Calculated properties

CdMg$_{2}$S$_{2}$Se [R3m], pressurized to 2 GPa; DFT-HSE06; lattice parameter a 4.073 Å; c-axis length 29.97 Å; ρ 3.518 g cm⁻³; mean distance to the closest neighbouring atom 2.474 Å; shortest Mg–X distance (X in the first shell) 2.432 Å; longest Mg bond length in the first coordination shell 2.549 Å
BeZnS$_{2}$ [P$\bar{4}$m2]; DFT-r2SCAN; lattice parameter a 3.610 Å; c-axis length 5.186 Å; ρ 3.404 g cm⁻³; mean distance to the closest neighbouring atom 2.184 Å; shortest interatomic distance involving Zn 2.307 Å
ZnHfF6 [Fm-3m]; DFT-HSE06; lattice parameter a 8.048 Å; ρ 4.559 g cm⁻³; mean distance to the closest neighbouring atom 1.994 Å
Y2CN2O2 [P-3m1], -3% biaxial strain in the (0001) plane; DFT-r2SCAN; lattice parameter a 3.595 Å; c-axis length 8.372 Å; ρ 4.426 g cm⁻³; mean distance to the closest neighbouring atom 1.769 Å; shortest C–X distance (X in the first shell) 1.228 Å; longest C bond length in the first coordination shell 1.228 Å
ordered LiCl$_{0.5}$Br$_{0.5}$ [P$\bar{4}$m2]; DFT-r2SCAN; lattice parameter a 4.010 Å; c-axis length 5.629 Å; ρ 2.370 g cm⁻³; mean distance to the closest neighbouring atom 2.421 Å; shortest Br–X distance (X in the first shell) 2.513 Å; longest Br bond length in the first coordination shell 2.513 Å
Ti$_{3}$Mo$_{3}$Ge$_{2}$Si [P$\bar{6}$2m]; DFT-r2SCAN; lattice parameter a 6.997 Å; c-axis length 3.270 Å; ρ 7.243 g cm⁻³; mean distance to the closest neighbouring atom 2.561 Å
NiPtAl$_{2}$ [P4/mmm], +1.6% uniaxial deformation along [001]; DFT-r2SCAN; lattice parameter a 4.029 Å; c-axis length 3.258 Å; ρ 9.659 g cm⁻³; mean distance to the closest neighbouring atom 2.591 Å; shortest Pt–X distance (X in the first shell) 2.591 Å; longest Pt bond length in the first coordination shell 3.258 Å
CsRbPb$_{2}$Br$_{6}$ [Pmn2$_{1}$]; DFT-PBEsol; lattice parameter a 4.534 Å; cell parameter along the b axis 9.558 Å; c-axis length 16.46 Å; ρ 5.178 g cm⁻³; mean distance to the closest neighbouring atom 3.076 Å
BiSb$_{3}$S$_{2}$Te$_{4}$ [R3m]; r²SCAN+D3(BJ); lattice parameter a 4.186 Å; c-axis length 59.30 Å; ρ 6.359 g cm⁻³; mean distance to the closest neighbouring atom 2.918 Å
Si4CGe3 [P-4m2]; DFT-r2SCAN; lattice parameter a 3.701 Å; c-axis length 10.58 Å; ρ 3.924 g cm⁻³; mean distance to the closest neighbouring atom 2.248 Å
Hf$_{3}$Si$_{2}$ [P4/mbm], biaxial ε$_{∥}$ = +1%, (001) plane; DFT-r2SCAN; lattice parameter a 7.069 Å; c-axis length 3.621 Å; ρ 10.86 g cm⁻³; mean distance to the closest neighbouring atom 2.637 Å; shortest Si–X distance (X in the first shell) 2.474 Å; longest Si bond length in the first coordination shell 2.800 Å; vs measured: unstrained Hf3Si2 (U3Si2 type, P4/mbm): a = 7 Å, density 10.92 g/cm³
Hf$_{2}$ZrGa$_{3}$ [Cmmm]; DFT-r2SCAN; lattice parameter a 4.246 Å; cell parameter along the b axis 12.77 Å; c-axis length 4.040 Å; ρ 9.966 g cm⁻³; mean distance to the closest neighbouring atom 2.919 Å; shortest Zr–X distance (X in the first shell) 2.930 Å
Mg3ZnO4 [P-6m2], +2% uniaxial strain along [11-20]; DFT-r2SCAN; lattice parameter a 3.460 Å; c-axis length 8.417 Å; ρ 3.787 g cm⁻³; mean distance to the closest neighbouring atom 2.013 Å; shortest O–X distance (X in the first shell) 2.012 Å; longest O bond length in the first coordination shell 2.134 Å
MoRu2Ni2 [I4mm]; DFT-r2SCAN; lattice parameter a 2.623 Å; c-axis length 18.52 Å; ρ 10.83 g cm⁻³; mean distance to the closest neighbouring atom 2.578 Å; shortest Ru–X distance (X in the first shell) 2.555 Å; longest Ru bond length in the first coordination shell 2.747 Å
half-Heusler TiIrAs, pressurized to 8 GPa; DFT-HSE06; lattice parameter a 5.803 Å; ρ 10.71 g cm⁻³; mean distance to the closest neighbouring atom 2.513 Å; shortest Ir–X distance (X in the first shell) 2.513 Å; longest Ir bond length in the first coordination shell 2.513 Å; volume change -3.709 %
SrCaAuSb [F-43m]; DFT-r2SCAN; lattice parameter a 7.703 Å; ρ 6.488 g cm⁻³; mean distance to the closest neighbouring atom 3.335 Å